Calculated properties

[transition-state theory on r2SCAN+rVV10] Mo(110) (clean surface), reaction InCp → C5H4In* + H* (by C-H scission; InCp = (cyclopentadienyl)indium), 1.12 nm² supercell, gas pressure 10 Pa (remark: this method missed its lab check on sticking probabilities; a higher saddle may lie on the way; with estimated vibrations): common logarithm of the rate coefficient for the reverse process (per second) at 250 °C = 4.2, base-10 logarithm of the reactive sticking coefficient, 250 °C = 0.0
[transition-state theory on HSE06-D3(BJ)//r2SCAN+rVV10 with a ωB97M-V cluster correction] α-cristobalite SiO2(101) with 4.9 F per nm², etch step (*O)2SiF2 + FNO(g) → (*O)SiF3 + *ONO (FNO breaking the Si-O back bond; once the site has reacted with 1 HF), 1.63 nm² cell (remark: r2SCAN+rVV10 missed its lab check on barriers; a lower path may exist): base-10 logarithm of the reaction rate in s⁻¹ per unoccupied site, starting from the gaseous reactant at 1 Torr and 25 °C = -9.5, base-10 logarithm of the reaction rate in s⁻¹ per unoccupied site, starting from the gaseous reactant at 1 Torr and 250 °C = -5.2, base-10 logarithm of the reaction rate in s⁻¹ per unoccupied site, starting from the gaseous reactant at 1 Torr and 600 °C = -2.7, log₁₀ of the surface reaction rate constant k (s⁻¹) from the adsorbed state at 25 °C = -1.2